Computed values

| Crystal | Space group | System | Method | Remark | Result |
|---|---|---|---|---|---|
| triclinic (COS)(CO₂)₇ | P1 | N at the O position | the study of a defect (r2SCAN+rVV10, along one configuration coordinate) | - | room-temperature linewidth of the acceptor emission band 0.57 eV; defect electron-phonon coupling strength (Huang-Rhys S) 2.2 |
| wurtzite-derived ZnTiN₂ | - | C at the N position | the study of a defect (r2SCAN, along one configuration coordinate) | - | room-temperature linewidth of the acceptor emission band 0.41 eV; defect electron-phonon coupling strength (Huang-Rhys S) 5.5 |
| rhombohedral Ba₄ZrS₆ | R3̄c | K at the Ba position | the study of a defect (r2SCAN, along one configuration coordinate) | - | room-temperature linewidth of the acceptor emission band 0.43 eV; defect electron-phonon coupling strength (Huang-Rhys S) 23.2 |
| tetragonal (CH₄)(S₈) | P4/n | P at the S position | the study of a defect (r2SCAN+rVV10, along one configuration coordinate) | - | room-temperature linewidth of the acceptor emission band 0.20 eV; defect electron-phonon coupling strength (Huang-Rhys S) 3.2 |
| orthorhombic CdZn₂BeS₄ | Pmn2₁ | P at the S position | the study of a defect (r2SCAN, along one configuration coordinate) | - | room-temperature linewidth of the acceptor emission band 0.35 eV; defect electron-phonon coupling strength (Huang-Rhys S) 10.0 |
| Mg4CdTe5 | I-4 | Ag on Cd's site | the study of a defect (r2SCAN+rVV10, along one configuration coordinate) | - | room-temperature linewidth of the acceptor emission band 0.27 eV; defect electron-phonon coupling strength (Huang-Rhys S) 8.6 |
| monoclinic RhSnBr₅ | P2₁ | In at the Sn position | the study of a defect (r2SCAN+rVV10, along one configuration coordinate) | relaxed again to a volume 8% smaller than its try's | room-temperature linewidth of the acceptor emission band 0.19 eV |
| orthorhombic CdBe₃Te₄ | Pmn2₁ | Sb at the Te position | the study of a defect (r2SCAN+rVV10, along one configuration coordinate) | - | room-temperature linewidth of the acceptor emission band 0.29 eV; defect electron-phonon coupling strength (Huang-Rhys S) 7.6 |
| orthorhombic LiCuZnAl₂Se₂S₃ | C222₁ | As at the Se position | the study of a defect (r2SCAN, along one configuration coordinate) | - | room-temperature linewidth of the acceptor emission band 0.37 eV; defect electron-phonon coupling strength (Huang-Rhys S) 13.6 |
| orthorhombic ordered Mg₀.₅Zn₀.₅Se | Pmc2₁ | Li at the Mg position | the study of a defect (r2SCAN, along one configuration coordinate) | - | room-temperature linewidth of the acceptor emission band 0.39 eV; defect electron-phonon coupling strength (Huang-Rhys S) 19.4 |
| hexagonal Cu₇GaAl₆O₁₄ | P6₃/m | N at the O position | the study of a defect (r2SCAN, along one configuration coordinate) | - | room-temperature linewidth of the acceptor emission band 0.23 eV |
| tetragonal Cu₂MgSnTe₄ | I4̄2m | Ni at the Cu position | the study of a defect (r2SCAN+rVV10, along one configuration coordinate) | - | room-temperature linewidth of the acceptor emission band 0.15 eV |
| LiZn8Be6AlS16 | P1 | P on S's site | the study of a defect (r2SCAN+rVV10, along one configuration coordinate) | - | room-temperature linewidth of the acceptor emission band 0.41 eV; defect electron-phonon coupling strength (Huang-Rhys S) 11.8 |
| cubic Sr₃PBr₃ | I4₁32 | Rb at the Sr position | the study of a defect (r2SCAN+rVV10, along one configuration coordinate) | - | room-temperature linewidth of the acceptor emission band 0.35 eV; defect electron-phonon coupling strength (Huang-Rhys S) 19.0 |
| rhombohedral AuScS₂ | R3̄m | P at the S position | the study of a defect (r2SCAN, along one configuration coordinate) | - | room-temperature linewidth of the acceptor emission band 0.34 eV; defect electron-phonon coupling strength (Huang-Rhys S) 9.1 |
| LiCuMgSnS4 | I-4 | Ni on Cu's site | the study of a defect (r2SCAN, along one configuration coordinate) | - | room-temperature linewidth of the acceptor emission band 0.27 eV; defect electron-phonon coupling strength (Huang-Rhys S) 7.6 |
| 2H-SiC | P6₃mc | B at the C position | the study of a defect (r2SCAN+rVV10, along one configuration coordinate) | - | room-temperature linewidth of the acceptor emission band 0.35 eV; defect electron-phonon coupling strength (Huang-Rhys S) 2.7 |
| orthorhombic InAl₂N₃ | Cmc2₁ | C at the N position | the study of a defect (r2SCAN+rVV10, along one configuration coordinate) | - | room-temperature linewidth of the acceptor emission band 0.48 eV; defect electron-phonon coupling strength (Huang-Rhys S) 8.6 |
| tetragonal Li₂BaGeS₄ | I4̄2m | P at the S position | DFT-r2SCAN | - | room-temperature linewidth of the acceptor emission band 0.39 eV |
| orthorhombic CsYCdS₃ | Cmcm | P at the S position | the study of a defect (r2SCAN+rVV10, along one configuration coordinate) | - | room-temperature linewidth of the acceptor emission band 0.45 eV; defect electron-phonon coupling strength (Huang-Rhys S) 27.8 |
| orthorhombic ordered Ga₀.₂₅Al₀.₇₅N | Pmn2₁ | C at the N position | the study of a defect (r2SCAN+rVV10, along one configuration coordinate) | - | room-temperature linewidth of the acceptor emission band 0.55 eV; defect electron-phonon coupling strength (Huang-Rhys S) 8.7 |
| InAlS3 | Cc | Be on Al's site | the study of a defect (r2SCAN, along one configuration coordinate) | - | room-temperature linewidth of the acceptor emission band 0.41 eV; defect electron-phonon coupling strength (Huang-Rhys S) 12.8 |
| RbNi2AlO6 | R-3 | Co on Ni's site | the study of a defect (r2SCAN, along one configuration coordinate) | - | room-temperature linewidth of the acceptor emission band 0.32 eV; defect electron-phonon coupling strength (Huang-Rhys S) 3.2 |
| tetragonal NaCuZnSiS₄ | I4̄ | Ni at the Cu position | the study of a defect (r2SCAN, along one configuration coordinate) | - | room-temperature linewidth of the acceptor emission band 0.30 eV; defect electron-phonon coupling strength (Huang-Rhys S) 6.8 |
| tetragonal ordered BeTe₀.₇₅Se₀.₂₅ | I4̄2m | Sb at the Te position | the study of a defect (r2SCAN, along one configuration coordinate) | - | room-temperature linewidth of the acceptor emission band 0.33 eV; defect electron-phonon coupling strength (Huang-Rhys S) 5.6 |
| rhombohedral Sr₃Se₂Br₂ | R3̄m | Rb at the Sr position | the study of a defect (r2SCAN+rVV10, along one configuration coordinate) | - | room-temperature linewidth of the acceptor emission band 0.40 eV; defect electron-phonon coupling strength (Huang-Rhys S) 31.2 |
| triclinic PtSnSbS₄Cl₃ | P1̄ | Ga at the Sn position | the study of a defect (r2SCAN+rVV10, along one configuration coordinate) | - | room-temperature linewidth of the acceptor emission band 0.36 eV; defect electron-phonon coupling strength (Huang-Rhys S) 17.1 |
| tetragonal AgAlI₄ | P4̄2c | Te at the I position | the study of a defect (r2SCAN+rVV10, along one configuration coordinate) | - | room-temperature linewidth of the acceptor emission band 0.38 eV; defect electron-phonon coupling strength (Huang-Rhys S) 18.2 |
| monoclinic ordered CsIn₀.₅Ga₀.₅Te₀.₅S₁.₅ | C2/c | Sb at the Te position | the study of a defect (r2SCAN+rVV10, along one configuration coordinate) | - | room-temperature linewidth of the acceptor emission band 0.35 eV; defect electron-phonon coupling strength (Huang-Rhys S) 15.6 |
| wurtzite BeTe | P6₃mc | Sb at the Te position | the study of a defect (r2SCAN+rVV10, along one configuration coordinate) | - | room-temperature linewidth of the acceptor emission band 0.23 eV; defect electron-phonon coupling strength (Huang-Rhys S) 2.6 |
| trigonal Se₂S₇ | P3₁ | As at the Se position | the study of a defect (r2SCAN+rVV10, along one configuration coordinate) | - | room-temperature linewidth of the acceptor emission band 0.27 eV; defect electron-phonon coupling strength (Huang-Rhys S) 7.0 |
| HP3-SiS₂ | - | P at the S position | the study of a defect (r2SCAN, along one configuration coordinate) | - | room-temperature linewidth of the acceptor emission band 0.40 eV; defect electron-phonon coupling strength (Huang-Rhys S) 6.8 |